Pd₂Si (palladium silicide) in P6̄2m, Zn impurity, rich limits set by the pure elements or spontaneous vacancies, ignoring other compounds by r2SCAN (remark: not checked against measurements; this route is in doubt) -> equilibrium interstitial diffusion activation energy Q in the Pd-rich limit, measured from its lowest-energy site 4.91 eV, equilibrium interstitial diffusion activation energy Q in the Si-rich limit, measured from its lowest-energy site 3.51 eV
antimony-doped Zn₂SnO₄ (P₄₁₂₂) (Sb on 6.25% of Sn sites, 7.7 × 10²⁰ Sb atoms per cm³), periodic array of neutral dopants, at the undoped r2SCAN lattice, no spin-orbit coupling by TASK on r²SCAN geometries (remark: not checked against measurements) -> EF − EC 0.865 eV
bare Ru(0001), one impact of a neutral 25 eV F atom, incident along the normal, on a line that passes 0.77 Å from Ru at the top and 1.30 Å from Ru 2.0 Å below the top, slab at 0 K, at the moment of the greatest force on the projectile by r2SCAN (remark: not checked against measurements; one trajectory, not a mean) -> potential energy relative to the slab at rest and the projectile at infinity 13.91 eV
hydroxylated α-Al2O3(0001), with 15.3 bridging OH per nm², band of the bend of OH bonded to two Al (the 2nd highest in wavenumber of 3 such; 3 modes per cell) at the reacting site after the step Ru(chd)(CO)3 → Ru(chd)(CO)2* + CO (chd = 1,3-cyclohexadiene), 1.4 nm² cell by PBEsol (remark: such values missed their lab check in r2SCAN+rVV10; the product may have lower forms; less sure, as it couples to atoms that were held) -> mean harmonic wavenumber weighted by IR intensity 786 cm⁻¹